Simulation summary

Calculations on a Zn atom (neighbours O at 1.91, 1.96 and 2.00 Å; H at 1.64 Å; nearest metal Zn at 2.56 Å; 1.64 Å from the defect) at interstitial H (charge -1; as H on metal; nearest metals Zn at 1.6 Å, Zn at 1.8 Å, Ga at 2.8 Å, Ga at 3.0 Å and In at 3.1 Å) in a-InGaZnO4 obtained at a quenching rate of 3 K ps⁻¹ with r2SCAN ΔSCF (remark: not checked against measurements; a learned potential made the glass; usually not the lowest form at this charge; without the cell's charged background, about 0.2 eV higher per unit of positive charge) yield a Zn 2p XPS binding energy shift vs. the mean over Zn atoms in the defect-free film of 0.09 eV.

With PBEsol on r2SCAN+rVV10 geometries, we obtain for a free-standing (110) film of 4 cation layers cut from polar orthorhombic (Pca21) Hf0.5Zr0.5O2 (polar axis c, Hf and Zr in alternate planes, bare) (remark: not checked against measurements) a surface formation energy (mean of both faces) of 1.5 J m-2, a ΔE_tot w.r.t. the bulk P21/c phase of 925.2 meV per cation, a parent bulk phase energy with the monoclinic (P21/c) bulk set to zero of 55.8 meV per cation and a vacuum-level difference ΔE_vac between the two sides (absolute value) of 0.00 eV.

With DFT-HSE06, we obtain for Cl on O's site in amorphous In-Zn oxide (In:Zn = 5:1) (at an O site originally bonded to In at 2.04 Å, In at 2.11 Å, In at 2.15 Å) (remark: a learned potential made the glass; not checked against measurements; one site in one model) an energy change on filling the oxygen vacancy from ½Cl2 (charge 0 before and +1 after, Fermi level at the conduction band edge, negative if favourable) of -2.29 eV and an energy change on filling the oxygen vacancy from ½Cl2 (charge +2 before and +1 after, Fermi level at the conduction band edge, negative if favourable) of -1.72 eV.

Calculations on gaseous ZrPhCl3 (name: trichloro(phenyl)zirconium) with ωB97X-D3(BJ) yield a Zr–C distance (center to ligand) of 2.165 Å, a Zr–Cl distance (center to ligand) of 2.327 Å, a narrowest C–Zr–Cl angle of 106 deg, a largest angle subtended at Zr by C and Cl of 107 deg, a θ_min(Cl–Zr–Cl) of 111 deg and a max. bond angle Cl-Zr-Cl of 113 deg.

Calculations on the second transition state in the aqueous cleavage of the Si-Si bond of SiH(OH)-SiH2 in the ring SiH(OH)(SiH2)3 (a cluster model of amorphous silicon) by HF2⁻ (3 further explicit waters, etchant at 1 mol/L, associative path; at this point: Si-Si breaks) with ωB97M-V/SMD//B3LYP-D4 yield a Wiberg index of the scissile Si–Si bond to the leaving group of 0.35, an IAO charge on the central Si atom of 1.13 e and a leaving Si atom charge (IAO) of -0.26 e.

With r2SCAN+rVV10, we obtain for one Cl2 molecule on free-standing monolayer h-BN with a four-atom hole (one N and its three neighbours) whose 6 rim atoms are replaced by O (at the transition state for passing through) a distance between the center of mass and the sheet midplane of 0.91 Å, a lateral center-of-mass offset from the defect center of 0.45 Å, an acute angle between the molecule's axis and the sheet's normal of 24 degrees, a net charge of the molecule from Bader analysis of 0.01 e, a minimum Cl(molecule)–O(membrane) separation of 2.65 Å and a Cl-Cl bond length in the molecule of 1.961 Å.

Calculations on an isolated neutral Al–Zr atom pair (lowest-energy spin-unrestricted solution found) with scalar-relativistic r2SCAN yield an excess of α over β electrons at an interatomic distance of 0.5 Å of 3, an excess of α over β electrons at an interatomic distance of 0.6 Å of 1, an excess of α over β electrons at an interatomic distance of 0.7 Å of 1, an excess of α over β electrons at an interatomic distance of 0.8 Å of 1, an excess of α over β electrons at an interatomic distance of 0.9 Å of 3 and an excess of α over β electrons at an interatomic distance of 1 Å of 3.

With LAK on r2SCAN geometries, we obtain for an In atom (neighbours O at 2.10, 2.15, 2.19, 2.30, 2.36 and 2.38 Å; nearest metal Zn at 3.07 Å; 2.57 Å from the defect) at interstitial H (charge +1; as a hydroxyl; nearest metals Zn at 2.5 Å, In at 2.6 Å, In at 2.7 Å, In at 3.1 Å and Ga at 3.2 Å) in amorphous In-Ga-Zn oxide (In:Ga:Zn = 5:1:6) (remark: such values missed their lab check, which had only other elements; a learned potential made the glass) a ¹¹⁵In C_Q of 179 MHz and an electric field gradient asymmetry parameter of 0.70.